Simulation summary

AlGa2InO6(001) slab (C2/c), 7.8 Å film | PBEsol | ionization energy 6.3 eV
CoNi6Ge4 (P3m1) | LDA | density of states N(E) averaged over approximately EF ± 0.4 eV 0.565 states/eV per atom
TaSnSe2 (P63/mmc), (11-20) surface, 6.8 Å film | rev-vdW-DF2 | vacuum work function 4.5 eV
La2Cl5At (Pm) | HSE06 | calculated width of the largest electronic gap close to EF 4.187 eV | calculated energy gap between occupied and unoccupied states 4.187 eV
alpha-ferrous molybdate (C2/m), neutral vacancy on the oxygen sublattice (site 4 of 5), 24-atom cell | r2SCAN (remark: doubtful) | electron spin polarization in an energy window around EF -98.21 % | net magnetic moment of the simulation cell (spin only) 14 μ_B | highest spin magnetic moment among all atomic sites 3.610 μ_B
Bi2Ni(001) slab (Pa-3), 9.7 Å film | r²SCAN+rVV10 | density of states N(E) averaged over approximately EF ± 0.2 eV 0.528 states/eV per atom
ZnAcAsO (P4/nmm) | HSEsol | calculated direct gap Eg,dir 1.086 eV
MgIrRhAl (F-43m), (110) surface, 6.4 Å film | PBEsol | surface energy 2.2 J/m²
LaCa4B3O10 (Cm), sulfur-on-oxygen substitution (site 2 of 6), 3.33% S | HSE06 | a-axis lattice constant 8.329 Å | b lattice parameter 15.94 Å | c-axis length 3.668 Å | average distance from the dopant site to its nearest neighbor 1.825 Å | relative change in volume per atom 2.475 %
InZn2LaMg (I-4m2) | rMS-RPBEl | density of states N(E) averaged over approximately EF ± 0.4 eV 0.539 states/eV per atom
Ag5Pt4 (I4/mmm), neutral vacancy on the platinum sublattice, 27-atom cell | PBEsol | density of states N(E) averaged over approximately EF ± 0.4 eV 0.659 states/eV per atom
CaH2PbO2Br2(010) slab (Cm), 5.8 Å film | r2SCAN | surface energy 0.4 J/m²
Bi2La3S(11-20) slab (P-3m1), 8.9 Å film | HSE06 (remark: doubtful) | vacuum work function 3.2 eV
elpasolite CrNaK2F6(110) slab, 11.7 Å film | LDA | magnetic moment per atom 0.3 Bohr magnetons per atom
Pd5Hf3(110) slab (P4/mmm), 9.6 Å film | MACE-MPA-0 (machine-learned potential) | surface energy 1.3 J/m²
In2AgPSe2 (I-4m2), sulfur-on-selenium substitution, 1 in 10 | HSE12 | calculated width of the largest electronic gap close to EF 1.191 eV | calculated energy gap between occupied and unoccupied states 1.191 eV